DFT results

α-cristobalite SiO2(101) with 2.4 OSiMe3 and 2.4 OH per nm², C atom (in C2H4O2; bonded to 3 H and C) of reacted acetic acid (turned into C3H7O2 (with CH3 from the slab, on Si)), coverage 0.61 per nm² / r2SCAN+rVV10 (remark: one of several forms of this termination; other products may be lower) / bond length C-H: 1.09 Å / bond length C-C: 1.52 Å / height above the adsorbate-free surface's top heavy atom: 0.0 Å